Li2Se (Fm-3m): theory against experiment

### Formation energy
| source | value | notes |
|---|---|---|
| PET-OMat-S (machine-learned potential) | -1.274 eV/atom | calculated |
| DFT-LDA | -1.31 eV/atom | calculated |
| PW91 | -1.324 eV/atom | calculated |
| expt. | -401.8 kJ/mol, or -1.388 eV/atom | formation enthalpy |
| expt. | -434.1 kJ/mol, or -1.5 eV/atom | formation enthalpy, 298 K, average of two measurements, calorimetry |
| expt. | -419.2 kJ/mol, or -1.4482 eV/atom | formation enthalpy, 298.15 K |
| expt. | -425.9 kJ/mol, or -1.471 eV/atom | formation enthalpy, 298.15 K, bomb calorimetry |

### Lattice constant a
| source | value | notes |
|---|---|---|
| DFT-LDA | 5.858 Å | calculated |
| expt. | 6.02 Å | anti-fluorite, 298 K |
| expt. | 6.002 Å | antifluorite |

### Density
| source | value | notes |
|---|---|---|
| DFT-LDA | 3.068 g/cm³ | calculated |
| expt. | 2.91 g/cm³ | - |
| expt. | 2.83 g/cm³ | fluorite, X-ray |